Calculated properties

- Hf3GeO8 (P4/mmm): HSEsol calculated energy gap 1.08 eV
- AsGa₃N₄ (#156), at the lattice parameters of InGa₃N₄: PBE0 calculated energy gap 1.41 eV
- ordered In₀.₁₂₅Ga₀.₈₇₅Se (#156): r2SCAN+rVV10 calculated energy gap 1.23 eV
- NbOS, two-dimensional crystal: r²SCAN calculated energy gap 0.00 eV